Relaxed structures from a DFT study of an O vacancy near the interface of HfO2/SiO2 on Si(001)

They can include metastable forms and reference structures, such as a clean host or a free molecule. Learned potentials proposed many of the starting structures, and made any amorphous part.

A periodic cell (H4Hf33O129Si122, charge +2), relaxed in r2SCAN:
288
Lattice="10.8885 0 0 0 10.8885 0 1.0762 -0.3654 37.9438" pbc="T T T"
O 8.498 7.986 0.134
O 2.998 2.597 0.187
Si 9.619 9.168 0.247
Si 4.172 3.729 0.32
Si 2.186 7.005 0.271
Si 7.377 6.855 0.506
Si 4.314 9.33 0.465
Si 1.844 1.5 0.568
Si 7.624 1.645 0.685
Si 9.29 3.405 0.765
Si 0.41 8.049 1.507
Si 5.802 2.68 1.714
Si 3.137 5.376 1.653
Si 5.808 8.078 1.75
Si 3.061 10.799 1.768
Si 8.638 10.761 1.761
Si 0.281 2.603 1.884
Si 8.453 5.285 1.855
Si 9.946 6.711 3.004
Si 1.668 9.404 3.038
Si 4.443 1.295 3.08
Si 1.701 4.067 3.061
Si 4.458 6.701 3.1
Si 7.182 9.449 3.086
Si 9.925 1.174 3.233
Si 7.05 4.016 3.204
Si 3.058 2.667 4.409
Si 0.357 5.392 4.446
Si 3.049 8.071 4.407
Si 8.554 8.062 4.397
Si 5.794 10.809 4.436
Si 8.483 2.606 4.462
Si 5.746 5.381 4.546
Si 0.393 10.724 4.529
Si 1.729 1.289 5.805
Si 7.124 1.274 5.821
Si 4.369 4.004 5.835
Si 9.861 4.006 5.784
Si 1.698 6.744 5.805
Si 7.173 6.747 5.813
Si 4.41 9.447 5.783
Si 9.862 9.404 5.829
Si 0.332 2.644 7.149
Si 8.495 10.799 7.148
Si 3.073 -0.065 7.171
Si 5.757 2.647 7.154
Si 3.029 5.386 7.17
Si 8.506 5.361 7.169
Si 0.331 8.065 7.182
Si 5.785 8.105 7.156
Si 4.424 1.306 8.535
Si 9.834 1.288 8.502
Si 1.668 4.036 8.514
Si 7.109 4.007 8.51
Si 4.407 6.737 8.515
Si 9.849 6.728 8.546
Si 1.681 9.454 8.509
Si 7.138 9.473 8.523
Si 0.281 10.792 9.848
Si 5.799 -0.042 9.878
Si 8.45 2.635 9.865
Si 3.061 2.708 9.854
Si 0.309 5.369 9.896
Si 5.757 5.371 9.877
Si 3.056 8.113 9.87
Si 8.475 8.104 9.89
Si 1.663 1.312 11.092
Si 9.772 4.024 11.205
Si 1.677 6.759 11.224
Si 7.085 6.756 11.233
Si 4.445 9.485 11.203
Si 7.122 1.297 11.299
Si 4.416 4.039 11.286
Si 9.805 9.471 11.282
Si 3.066 0.028 12.427
Si 11.144 2.592 12.432
Si 8.433 5.408 12.586
Si 3.054 5.455 12.606
Si 5.764 8.133 12.624
Si 11.204 8.109 12.596
Si 8.42 -0.099 12.703
Si 5.772 2.667 12.674
Si 1.601 3.989 13.7
Si 1.749 9.556 13.764
Si 9.86 1.28 13.934
Si 4.369 1.265 13.959
Si 7.092 4.082 14.035
Si 9.813 6.765 13.954
Si 4.322 6.89 14.033
Si 7.069 9.435 14.151
Si 2.688 2.47 15.057
Si 11.023 5.13 15.08
Si 0.629 0.144 15.162
Si 8.808 2.936 15.187
Si 3.352 8.732 15.248
Si 5.913 5.744 15.285
Si 5.175 10.349 15.265
Si 8.293 7.81 15.449
O 1.648 1.338 15.629
O 9.939 4.027 15.715
O 7.13 6.714 15.795
H 0.942 5.747 16.158
O 3.073 3.33 16.391
O 8.224 2.177 16.522
O 11.249 10.209 16.567
H 5.469 -0.122 16.668
O 5.094 5.424 16.671
O 2.561 8.627 16.729
O 8.944 8.126 16.942
Si 1.329 9.33 17.538
O 6.485 3.604 17.841
Si 2.591 3.385 17.924
O 10.031 5.916 17.925
Si 7.851 2.751 17.975
O 1.065 3.969 18.09
Si 5.289 4.667 18.062
Si 9.817 7.506 18.158
O 11.265 8.22 18.243
O 2.678 1.901 18.542
O 9.2 3.496 18.541
O 3.82 4.217 18.617
Si 10.493 4.511 18.595
O 1.961 10.249 18.725
O 7.388 1.572 18.958
O 5.893 5.606 19.251
Si 2.031 0.784 19.481
O 9.034 7.713 19.611
O 11.409 1.323 19.822
O 6.604 10.144 19.945
Si 7.474 0.611 20.223
O 10.681 4.824 20.177
O 9.068 0.317 20.424
Si 6.24 5.252 20.776
O 2.861 0.657 20.868
Si 10.341 1.109 20.982
O 7.708 4.7 21.162
Si 9.155 8.034 21.186
Hf 5.894 8.861 21.222
O 5.161 4.205 21.422
O 6.159 6.719 21.488
O 7.014 1.279 21.621
O 10.236 9.084 21.593
Hf 9.638 4.533 21.734
O 3.15 5.84 21.674
O 9.939 2.489 21.833
O 4.034 8.335 21.902
O 7.747 8.544 21.938
O 9.332 6.665 22.126
O 1.431 7.784 22.137
O 2.702 3.244 22.16
Si 3.772 4.436 22.182
O 11.035 0.409 22.283
Si 2.898 7.274 22.351
O 5.387 10.303 22.54
Hf 2.996 1.148 22.755
O 11.168 4.874 23.092
Hf 11.494 9.369 23.071
Hf 7.447 6.66 23.21
O 2.508 10.054 23.271
Hf 6.473 0.942 23.481
O 4.788 2.033 23.51
O 1.47 1.939 23.758
O 6.33 5.07 23.83
Hf 10.321 1.663 23.88
O 3.735 4.647 23.86
O 8.731 4.957 23.913
O 8.294 2.094 23.982
O 3.219 7.28 24.034
O 5.768 7.669 24.022
Hf 4.352 9.255 24.051
Hf 1.713 3.942 24.166
Hf 10.308 6.208 24.525
O 11.331 7.999 24.619
O 10.504 -0.155 24.68
O 8.544 7.585 24.662
O 6.034 10.265 24.893
O 3.549 0.513 25.033
Hf 7.412 3.714 24.991
Hf 4.919 6.022 24.973
O 10.853 3.168 25.255
O 1.212 5.631 25.376
O 6.446 1.797 25.507
Hf 4.406 2.347 25.622
O 2.575 3.149 25.925
Hf 2.002 7.45 25.948
O 5.478 4.14 25.979
O 3.577 8.899 25.972
O 6.556 6.42 26.332
O 9.639 6.15 26.42
O 8.435 9.942 26.394
O 3.598 6.162 26.499
Hf 8.127 7.769 26.626
Hf 6.667 -0.092 26.723
Hf 10.366 10.521 26.715
O 1.289 0.89 26.806
O 1.165 9.254 26.816
Hf 2.883 10.615 26.815
O 7.88 3.887 26.905
O 9.771 1.562 27.06
Hf 0.79 2.813 27.122
O 4.543 1.065 27.31
O 6.415 8.96 27.562
O 9.87 8.171 27.795
Hf 6.391 5.06 27.883
O 1.653 6.941 28.025
O 7.105 1.265 28.193
O 2.056 3.945 28.329
O 10.227 4.078 28.255
Hf 8.716 2.636 28.352
Hf 3.26 5.583 28.431
Hf 9.932 6.078 28.415
O 4.722 3.855 28.477
O 7.992 6.27 28.515
O 5.099 6.532 28.813
O 2.599 9.847 28.795
O 10.48 10.45 28.832
Hf 11.595 8.679 28.893
Hf 5.375 1.993 29.118
O 11.652 1.983 29.288
O 7.114 3.566 29.4
Hf 5.631 8.47 29.382
O 5.236 -0.268 29.624
O 3.512 1.618 29.842
O 10.721 7.125 30.09
Hf 2.168 3.069 30.153
O 9.141 2.088 30.299
O 2.815 5.284 30.381
Hf 10.742 0.603 30.527
Hf 3.421 10.465 30.466
O 7.128 8.357 30.555
O 4.177 8.583 30.777
O 11.724 9.475 30.817
O 5.6 2.519 31.224
Hf 7.589 3.116 31.37
O 11.677 3.904 31.448
O 1.683 1.017 31.634
O 9.079 4.628 31.965
O 2.156 7.379 32.028
Hf 11.14 7.948 32.012
O 9.703 -0.026 32.089
O 3.306 3.544 32.141
O 6.723 4.899 32.052
Si 7.162 8.318 32.172
Hf 2.286 5.35 32.284
Si 4.618 2.681 32.544
Si 10.581 4.372 32.524
O 8.359 7.186 32.454
O 7.716 1.615 32.621
O 2.978 9.922 32.577
O 7.443 9.787 32.723
O 4.026 1.186 32.78
Si 7.917 5.638 32.785
O 11.186 5.853 32.847
O 5.811 7.762 32.846
Si 8.392 0.189 33
Si 2.531 0.547 32.973
Hf 3.868 8.123 32.955
O 10.571 3.294 33.678
O 5.371 3.258 33.848
O 10.942 8.803 33.769
O 3.268 6.032 33.915
O 1.867 0.718 34.395
O 8.055 5.368 34.353
O 8.631 0.198 34.596
O 3.544 8.272 34.898
Si 10.495 3.321 35.332
Si 2.804 6.88 35.307
O 1.212 7.109 35.326
O 9.485 7.347 35.291
Si 10.879 8.177 35.276
O 3.759 2.164 35.429
Si 5.308 2.686 35.4
O 6.531 1.612 35.451
O 9.125 2.532 35.638
Si 8.956 5.87 35.633
Si 8.107 1.261 35.698
Si 2.255 1.63 35.704
O 1.103 2.783 35.702
O 10.246 4.879 35.697
O 5.55 3.699 36.645
O 10.979 9.155 36.575
O 3.102 6.058 36.656
O 2.237 0.745 37.042
O 8.054 5.847 36.964
O 8.279 0.64 37.157
H 6.018 9.596 37.217
H 10.786 3.492 37.379
O 4.295 7.858 37.886

A periodic cell (H4Hf33O129Si122, charge +2), relaxed in HSE06:
288
Lattice="10.8885 0 0 0 10.8885 0 1.0762 -0.3654 37.9438" pbc="T T T"
O 2.926 2.691 0.133
O 8.432 8.116 0.189
Si 4.1 3.817 0.304
Si 9.594 9.253 0.281
Si 2.086 7.032 0.368
Si 4.179 9.363 0.423
Si 1.678 1.696 0.478
Si 7.576 1.778 0.609
Si 7.324 6.989 0.593
Si 9.252 3.547 0.659
Si 2.914 0.019 1.642
Si 0.34 8.12 1.569
Si 8.575 -0.002 1.718
Si 5.744 2.765 1.68
Si 3.099 5.44 1.713
Si 5.709 8.194 1.768
Si 0.182 2.744 1.891
Si 8.41 5.371 1.852
Si 4.347 1.359 2.999
Si 9.882 6.781 3.034
Si 1.613 9.51 3.023
Si 1.638 4.149 3.087
Si 4.414 6.783 3.13
Si 7.119 9.566 3.061
Si 9.857 1.271 3.212
Si 6.997 4.091 3.18
Si 5.711 0.016 4.398
Si 3 2.724 4.386
Si 8.419 2.688 4.448
Si 2.992 8.167 4.398
Si 8.479 8.153 4.381
Si 0.301 5.474 4.467
Si 5.71 5.453 4.545
Si 0.328 10.814 4.508
Si 1.673 1.359 5.793
Si 7.051 1.354 5.794
Si 4.317 4.068 5.81
Si 9.801 4.076 5.78
Si 1.646 6.835 5.8
Si 7.124 6.825 5.808
Si 4.36 9.528 5.767
Si 9.802 9.484 5.808
Si 8.428 -0.015 7.118
Si 0.278 2.713 7.134
Si 5.7 2.718 7.141
Si 2.979 5.457 7.143
Si 5.729 8.178 7.141
Si 3.018 0.004 7.157
Si 8.457 5.435 7.162
Si 0.272 8.145 7.169
Si 4.374 1.369 8.521
Si 9.778 1.351 8.477
Si 1.621 4.103 8.489
Si 7.059 4.074 8.495
Si 4.358 6.799 8.494
Si 9.804 6.796 8.534
Si 1.632 9.52 8.496
Si 7.089 9.538 8.502
Si 11.115 -0.033 9.824
Si 8.402 2.696 9.845
Si 3.011 2.773 9.83
Si 5.751 0.014 9.861
Si 5.707 5.435 9.857
Si 11.155 5.431 9.877
Si 3.008 8.171 9.851
Si 8.426 8.168 9.87
Si 1.616 1.371 11.064
Si 9.735 4.079 11.181
Si 1.636 6.813 11.207
Si 7.041 6.813 11.209
Si 4.406 9.53 11.188
Si 7.078 1.35 11.277
Si 4.369 4.096 11.262
Si 9.759 9.528 11.258
Si 3.02 0.08 12.391
Si 11.106 2.645 12.411
Si 5.724 2.719 12.643
Si 3.014 5.506 12.589
Si 8.392 5.461 12.553
Si 5.727 8.175 12.614
Si 11.158 8.163 12.567
Si 8.377 -0.049 12.681
Si 1.568 4.035 13.684
Si 1.715 9.6 13.728
Si 4.326 1.307 13.922
Si 9.827 1.321 13.907
Si 9.773 6.812 13.921
Si 7.058 4.125 13.994
Si 4.296 6.917 14.027
Si 7.04 9.476 14.134
Si 2.654 2.508 15.036
Si 10.975 5.172 15.048
Si 0.6 0.181 15.133
Si 8.766 2.975 15.151
Si 3.321 8.768 15.203
Si 5.136 10.391 15.223
Si 5.895 5.764 15.28
Si 8.266 7.845 15.437
O 1.608 1.381 15.591
O 9.883 4.076 15.665
O 7.095 6.76 15.76
H 0.872 5.788 16.14
O 3.055 3.339 16.381
O 8.181 2.214 16.48
O 11.232 10.243 16.536
H 5.417 -0.077 16.627
O 5.147 5.391 16.686
O 2.528 8.648 16.676
O 8.925 8.117 16.936
Si 1.311 9.355 17.498
Si 2.582 3.398 17.916
O 6.463 3.532 17.92
Si 7.861 2.725 17.967
O 10.037 5.932 17.969
O 1.063 3.992 18.073
Si 5.303 4.64 18.086
Si 9.806 7.523 18.158
O 11.245 8.254 18.21
O 2.657 1.919 18.546
O 9.206 3.495 18.491
O 3.816 4.22 18.607
Si 10.492 4.509 18.599
O 1.971 10.259 18.677
O 7.49 1.492 18.925
O 5.913 5.567 19.28
Si 2.041 0.773 19.466
O 9.034 7.748 19.613
O 11.419 1.273 19.846
O 6.644 10.088 19.948
Si 7.514 0.557 20.212
O 10.684 4.754 20.188
O 9.095 0.251 20.476
O 2.886 0.623 20.841
Si 6.306 5.185 20.791
Si 10.373 1.041 21.017
O 7.754 4.575 21.144
Si 9.161 7.988 21.202
Hf 5.948 8.795 21.224
O 5.212 4.157 21.441
O 6.263 6.652 21.509
O 7.022 1.238 21.593
O 3.196 5.78 21.686
O 10.272 8.98 21.658
Hf 9.674 4.484 21.768
O 9.999 2.423 21.874
O 4.111 8.255 21.943
O 7.779 8.522 21.989
O 9.291 6.587 22.082
O 1.507 7.736 22.144
O 2.757 3.189 22.176
Si 3.825 4.382 22.194
O 11.062 0.318 22.307
Si 2.96 7.206 22.377
O 5.416 10.243 22.537
Hf 3.04 1.073 22.732
O 11.204 4.831 23.145
Hf 0.656 9.27 23.11
Hf 7.502 6.616 23.271
O 2.558 9.994 23.277
Hf 6.514 0.879 23.456
O 4.816 1.948 23.523
O 1.523 1.864 23.747
Hf 10.376 1.586 23.892
O 3.786 4.593 23.865
O 6.393 5.01 23.861
O 8.343 2.012 23.99
O 8.782 4.883 23.952
O 3.273 7.206 24.056
O 5.821 7.597 24.067
Hf 4.41 9.193 24.069
Hf 1.771 3.867 24.164
O 10.568 -0.229 24.717
Hf 10.347 6.069 24.687
O 11.39 7.866 24.651
O 8.633 7.456 24.755
O 6.145 10.19 24.866
Hf 7.449 3.631 25.009
Hf 4.969 5.94 25.001
O 3.639 0.394 25.062
O 10.914 3.09 25.254
O 6.497 1.715 25.498
O 1.284 5.518 25.453
Hf 4.457 2.242 25.643
O 2.631 3.052 25.909
O 5.521 4.044 25.991
Hf 2.076 7.351 25.981
O 3.625 8.811 25.983
O 6.602 6.326 26.373
O 3.67 6.065 26.534
O 8.547 9.797 26.497
O 9.687 6.035 26.586
Hf 6.783 -0.172 26.69
Hf 8.224 7.613 26.729
Hf 10.465 10.468 26.741
Hf 2.966 10.525 26.843
O 1.374 0.808 26.861
O 7.906 3.793 26.929
O 1.204 9.155 26.857
O 9.848 1.481 27.067
Hf 0.855 2.75 27.121
O 4.604 0.988 27.336
O 6.415 8.916 27.545
Hf 6.422 4.952 27.899
O 9.908 7.964 27.998
O 1.8 6.897 28.073
O 7.169 1.175 28.181
O 10.304 3.956 28.211
O 2.136 3.84 28.333
Hf 8.788 2.546 28.363
O 4.796 3.772 28.546
Hf 3.302 5.509 28.488
O 7.953 6.195 28.571
Hf 9.876 5.914 28.697
O 2.765 9.695 28.797
O 5.113 6.486 28.864
Hf 11.671 8.545 28.922
O 10.572 10.335 28.886
Hf 5.486 1.899 29.172
Hf 5.639 8.434 29.32
O 0.839 1.884 29.357
O 7.198 3.464 29.42
O 5.273 10.552 29.669
O 3.604 1.532 29.888
Hf 2.261 2.995 30.164
O 10.876 7.07 30.187
O 9.204 1.888 30.273
O 2.768 5.194 30.413
O 7.234 8.345 30.401
Hf 10.777 0.518 30.547
Hf 3.43 10.412 30.484
O 9.423 4.622 30.804
O 1.078 9.362 30.848
O 4.325 8.552 30.906
O 5.76 2.52 31.249
Hf 7.819 3.181 31.382
O 1.815 0.871 31.642
O 0.935 3.657 31.653
O 3.436 3.453 32.045
Si 10.457 4.463 32.002
Si 7.345 8.38 31.98
O 9.674 -0.175 32.11
Hf 11.345 7.879 32.088
O 7.09 4.908 32.168
O 2.39 7.211 32.325
Hf 2.285 5.126 32.406
Si 4.743 2.637 32.524
O 8.477 7.294 32.465
O 7.774 1.611 32.574
O 11.154 5.816 32.591
O 7.258 9.838 32.582
O 6.127 7.413 32.738
O 4.145 1.153 32.84
O 3.11 9.876 32.754
Hf 4.033 8.152 32.937
Si 8.331 0.162 32.952
Si 2.646 0.532 33.015
Si 7.331 6.192 33.038
O 9.76 3.606 33.193
O 5.377 3.316 33.843
O 11.034 8.758 33.81
O 2.786 5.25 34.286
O 1.88 0.75 34.371
O 8.356 0.1 34.571
O 7.547 5.88 34.568
Si 10.067 3.42 34.846
O 3.742 7.565 34.762
O 11.596 2.872 35.113
O 3.52 2.468 35.342
O 8.835 2.529 35.322
Si 10.91 8.179 35.334
Si 5.14 2.778 35.39
O 9.868 4.897 35.441
Si 2.688 6.457 35.377
O 1.206 7.085 35.397
O 9.467 7.444 35.367
O 6.258 1.573 35.467
Si 2.001 1.903 35.529
Si 7.862 1.254 35.607
Si 8.743 6.048 35.669
O 5.476 3.774 36.623
O 11.025 9.18 36.611
O 2.925 5.907 36.862
O 1.92 1.204 36.968
O 8.183 0.783 37.092
O 7.994 5.964 37.075
H 5.897 9.574 37.153
H 10.812 3.573 37.263
O 4.178 7.864 37.857

A periodic cell (H4Hf33O129Si122, charge +2), relaxed in HSE06:
288
Lattice="10.8885 0 0 0 10.8885 0 1.0762 -0.3654 37.9438" pbc="T T T"
O 2.96 2.674 0.115
O 8.466 8.101 0.197
Si 4.134 3.8 0.293
Si 2.166 7.051 0.292
Si 9.636 9.228 0.285
Si 4.259 9.402 0.443
Si 1.712 1.682 0.471
Si 7.603 1.758 0.608
Si 7.357 6.978 0.606
Si 9.28 3.531 0.652
Si 0.398 8.098 1.538
Si 2.955 0.024 1.652
Si 8.616 -0.016 1.712
Si 5.778 2.757 1.678
Si 3.122 5.436 1.666
Si 5.756 8.197 1.782
Si 0.215 2.735 1.881
Si 8.448 5.357 1.853
Si 4.382 1.364 3.005
Si 9.928 6.772 3.019
Si 1.651 9.498 3.01
Si 1.669 4.152 3.065
Si 4.434 6.777 3.106
Si 7.165 9.563 3.069
Si 9.89 1.264 3.206
Si 7.028 4.084 3.177
Si 5.746 0.012 4.397
Si 3.03 2.731 4.378
Si 8.45 2.679 4.444
Si 8.525 8.145 4.375
Si 3.022 8.159 4.39
Si 5.731 5.449 4.529
Si 0.336 5.467 4.459
Si 0.36 10.803 4.496
Si 7.082 1.35 5.794
Si 1.702 1.356 5.779
Si 4.345 4.069 5.806
Si 9.832 4.071 5.771
Si 1.677 6.83 5.795
Si 7.153 6.82 5.792
Si 4.39 9.522 5.759
Si 9.838 9.479 5.805
Si 3.046 0.001 7.146
Si 8.459 -0.021 7.115
Si 0.306 2.706 7.125
Si 5.728 2.716 7.136
Si 3.008 5.455 7.141
Si 5.76 8.173 7.132
Si 8.482 5.43 7.15
Si 0.303 8.14 7.165
Si 9.805 1.348 8.473
Si 4.399 1.366 8.513
Si 1.647 4.099 8.482
Si 7.085 4.072 8.489
Si 4.386 6.798 8.489
Si 9.828 6.792 8.525
Si 1.66 9.519 8.49
Si 7.116 9.534 8.496
Si 11.141 -0.037 9.82
Si 8.426 2.694 9.839
Si 3.035 2.769 9.824
Si 3.034 8.17 9.846
Si 5.775 0.011 9.853
Si 0.29 5.427 9.868
Si 5.732 5.432 9.852
Si 8.45 8.163 9.864
Si 1.639 1.37 11.06
Si 9.756 4.078 11.176
Si 1.658 6.81 11.199
Si 7.064 6.81 11.206
Si 4.43 9.53 11.183
Si 7.1 1.348 11.271
Si 4.391 4.093 11.257
Si 9.782 9.525 11.253
Si 3.043 0.08 12.388
Si 11.124 2.644 12.405
Si 5.745 2.716 12.639
Si 3.034 5.504 12.583
Si 8.414 5.46 12.551
Si 5.747 8.173 12.61
Si 11.179 8.158 12.562
Si 8.396 -0.052 12.675
Si 1.583 4.036 13.677
Si 1.735 9.599 13.719
Si 4.345 1.309 13.922
Si 9.842 1.322 13.901
Si 9.792 6.813 13.921
Si 7.077 4.124 13.991
Si 4.314 6.917 14.022
Si 7.057 9.475 14.129
Si 2.667 2.509 15.03
Si 10.992 5.17 15.047
Si 0.615 0.178 15.121
Si 8.782 2.973 15.151
Si 3.337 8.768 15.199
Si 5.153 10.39 15.22
Si 5.911 5.763 15.275
Si 8.281 7.846 15.436
O 1.625 1.376 15.582
O 9.901 4.072 15.663
O 7.113 6.756 15.756
H 0.888 5.784 16.141
O 3.05 3.349 16.375
O 8.194 2.213 16.48
O 11.241 10.238 16.521
H 5.437 -0.081 16.623
O 5.158 5.389 16.679
O 2.542 8.652 16.672
O 8.931 8.125 16.937
Si 1.319 9.355 17.488
Si 2.578 3.407 17.909
O 6.461 3.523 17.912
Si 7.864 2.724 17.966
O 10.036 5.94 17.969
O 1.061 4.004 18.076
Si 5.307 4.636 18.079
Si 9.813 7.531 18.16
O 11.257 8.254 18.202
O 2.645 1.926 18.533
O 9.203 3.504 18.491
O 3.816 4.224 18.599
Si 10.488 4.517 18.602
O 1.968 10.266 18.668
O 7.499 1.495 18.931
O 5.916 5.561 19.275
Si 2.027 0.782 19.454
O 9.051 7.764 19.619
O 11.402 1.278 19.831
O 6.634 10.1 19.959
Si 7.503 0.569 20.226
O 10.673 4.761 20.192
O 9.083 0.262 20.506
O 2.873 0.637 20.827
Si 6.286 5.19 20.794
Si 10.371 1.054 21.02
O 7.736 4.589 21.161
Si 9.155 8.001 21.21
Hf 5.928 8.802 21.229
O 5.184 4.166 21.438
O 6.234 6.658 21.507
O 6.997 1.256 21.599
O 3.172 5.798 21.69
O 10.245 9.007 21.689
Hf 9.661 4.495 21.773
O 9.992 2.435 21.878
O 4.088 8.271 21.944
O 7.761 8.518 21.983
O 9.287 6.598 22.085
O 2.728 3.204 22.167
Si 3.796 4.395 22.19
O 1.485 7.754 22.158
O 11.093 0.346 22.301
Si 2.939 7.225 22.384
O 5.418 10.238 22.551
Hf 3.001 1.092 22.717
Hf 11.533 9.294 23.125
O 11.188 4.842 23.151
Hf 7.483 6.62 23.263
O 2.555 10.014 23.286
Hf 6.491 0.887 23.463
O 4.774 1.93 23.529
O 1.513 1.888 23.77
Hf 10.364 1.607 23.897
O 3.764 4.601 23.862
O 6.372 5.015 23.857
O 8.326 2.02 23.995
O 8.763 4.895 23.95
O 3.254 7.224 24.066
O 5.801 7.605 24.065
Hf 4.391 9.208 24.088
Hf 1.753 3.889 24.182
O 10.56 -0.211 24.706
Hf 10.326 6.091 24.68
O 8.611 7.472 24.742
O 11.372 7.891 24.668
O 6.114 10.201 24.885
Hf 7.43 3.639 25.012
Hf 4.95 5.947 24.997
O 3.607 0.393 25.116
O 10.898 3.105 25.265
O 6.468 1.726 25.496
O 1.259 5.54 25.459
Hf 4.425 2.237 25.655
O 2.612 3.082 25.935
O 5.5 4.051 25.987
Hf 2.054 7.37 25.996
O 3.613 8.817 26.014
O 6.579 6.335 26.361
O 3.646 6.065 26.535
O 8.527 9.821 26.476
O 9.654 6.039 26.571
Hf 6.762 -0.168 26.705
Hf 8.194 7.635 26.715
Hf 10.448 10.483 26.74
O 1.362 0.82 26.876
O 7.888 3.8 26.931
O 1.194 9.171 26.879
Hf 2.945 10.524 26.895
O 9.832 1.498 27.059
Hf 0.835 2.757 27.136
O 4.582 1.009 27.363
O 6.431 8.905 27.555
Hf 6.402 4.96 27.885
O 9.878 7.977 27.971
O 1.782 6.911 28.081
O 7.149 1.195 28.175
O 10.281 3.959 28.216
Hf 8.77 2.544 28.375
O 2.106 3.842 28.385
O 4.771 3.786 28.528
Hf 3.276 5.512 28.472
O 7.915 6.218 28.563
Hf 9.838 5.913 28.669
O 10.52 10.356 28.848
O 5.09 6.481 28.862
Hf 11.606 8.552 28.94
O 2.697 9.716 28.886
Hf 5.471 1.942 29.165
Hf 5.666 8.401 29.34
O 11.689 1.879 29.377
O 7.17 3.477 29.416
O 5.3 10.535 29.641
O 3.609 1.544 29.913
Hf 2.217 2.96 30.2
O 10.809 7.027 30.153
O 9.152 1.881 30.279
O 2.769 5.246 30.432
O 7.242 8.324 30.443
Hf 3.515 10.419 30.512
Hf 10.735 0.479 30.559
O 9.39 4.598 30.837
O 4.386 8.538 30.942
O 11.686 9.384 30.863
O 5.712 2.564 31.245
Hf 7.785 3.181 31.387
O 1.765 0.882 31.64
O 0.93 3.704 31.654
Si 10.43 4.45 32.029
Si 7.28 8.386 32.027
O 9.587 -0.186 32.108
O 3.386 3.506 32.115
O 2.174 7.336 32.149
Hf 11.104 7.897 32.083
O 7.096 4.916 32.191
Hf 2.261 5.247 32.328
Si 4.697 2.659 32.528
O 8.462 7.334 32.513
O 7.71 1.62 32.592
O 11.102 5.811 32.635
O 3.085 9.857 32.641
O 7.17 9.851 32.602
O 4.103 1.159 32.798
O 6.101 7.387 32.782
Hf 3.894 8.018 32.928
Si 8.258 0.164 32.958
Si 2.619 0.491 32.989
Si 7.319 6.194 33.071
O 9.766 3.557 33.211
O 5.378 3.298 33.844
O 10.979 8.79 33.827
O 3.311 5.941 33.939
O 1.902 0.71 34.374
O 8.324 0.085 34.575
O 7.563 5.865 34.594
Si 10.076 3.383 34.856
O 3.633 8.182 34.876
O 11.62 2.856 35.106
O 3.51 2.502 35.331
O 8.851 2.494 35.35
Si 2.839 6.82 35.307
O 1.243 7.058 35.286
Si 10.931 8.161 35.323
Si 5.144 2.773 35.39
O 9.507 7.401 35.395
O 6.253 1.565 35.49
Si 2.016 1.871 35.521
O 9.88 4.86 35.454
Si 7.854 1.232 35.622
Si 8.764 6.016 35.689
O 5.492 3.775 36.614
O 11.086 9.132 36.617
O 3.095 6.059 36.692
O 1.952 1.179 36.963
O 8.184 0.753 37.104
O 8.017 5.941 37.097
H 5.985 9.622 37.184
H 10.845 3.559 37.259
O 4.266 7.9 37.881
